At the HSE06 hybrid DFT level, S substituting for Cl in Cs2NaYCl6 in Fm-3m (1 in 24) shows a calculated widest gap near the Fermi level of 3.477 eV, a calculated gap between filled and empty levels of 1.877 eV, a net spin moment of the cell of 1 μB and a largest spin moment on one atom of 0.512 μB.
At the HSE06 hybrid DFT level, the $\mathrm{Hg_{Cd}}$ defect in Ag$_{2}$CdO$_{4}$ in C2/c, monoclinic (1 in 4) shows a calculated widest gap near the Fermi level of 2.100 eV and a calculated gap between filled and empty levels of 2.100 eV.
According to HSE06 hybrid DFT, a neutral N vacancy (next to 6 Sc) in Sc2InGaN4 in R3m (32-atom cell) has a calculated widest gap near the Fermi level of 1.221 eV and a calculated gap between filled and empty levels of 0.000 eV.
At the HSE06 hybrid DFT level, the neutral $\mathrm{V_{P}}$ defect (site 3 of 7) in Ga$_{3}$Al$_{5}$P$_{7}$As in R3m, rhombohedral (48-atom cell) shows a calculated widest gap near the Fermi level of 0.807 eV and a calculated gap between filled and empty levels of 0.000 eV.
According to HISS, B substituting for Si in Cs2CoSiO4 in Cmc21 (1 in 4) (remark: doubtful) has a calculated widest gap near the Fermi level of 3.526 eV.
At the HSE06 hybrid DFT level, the neutral $\mathrm{V_{Li}}$ defect (site 2 of 2) in Li$_{3}$IrO$_{4}$ in P-1, triclinic (32-atom cell) shows a calculated widest gap near the Fermi level of 0.786 eV, a calculated gap between filled and empty levels of 0.786 eV and a largest spin moment on one atom of 1.214 μB.
As measured, SnO2 (P42/mnm) has a band gap of 3.6 eV (0 K). According to DD-RSH-CAM, cubic stannic oxide in Pa-3, cubic has a calculated widest gap near the Fermi level of 3.597 eV and a calculated gap between filled and empty levels of 3.597 eV.
According to SOGGA, the $\mathrm{Zn_{Ga}}$ defect (site 2 of 2) in Ga$_{3}$Al$_{5}$P$_{8}$ in Amm2, orthorhombic (1 in 6) has a calculated widest gap near the Fermi level of 1.242 eV and a calculated gap between filled and empty levels of 0.000 eV.
At the vdW-DF2 level, Ba$_{2}$ZrPdO$_{6}$ in Fm-3m, cubic shows a calculated widest gap near the Fermi level of 1.200 eV and a calculated gap between filled and empty levels of 1.200 eV.
Experimentally, I (Cmce) has a band gap of 1.3 eV. At the r²SCAN0 level, I in C2 shows a calculated widest gap near the Fermi level of 2.339 eV and a calculated gap between filled and empty levels of 2.339 eV.
At the sX-LDA level, a neutral O interstitial in Zn4HfSnO8 in P2/m (28-atom cell) shows a calculated widest gap near the Fermi level of 3.309 eV and a calculated gap between filled and empty levels of 3.309 eV.
At the HSE06 hybrid DFT level, the $\mathrm{Ir_{Ta}}$ defect in wolframite indium tantalate in P2/c, monoclinic (1 in 4) shows a calculated widest gap near the Fermi level of 1.739 eV, a calculated gap between filled and empty levels of 1.423 eV, a net spin moment of the cell of 2 μB and a largest spin moment on one atom of 1.158 μB.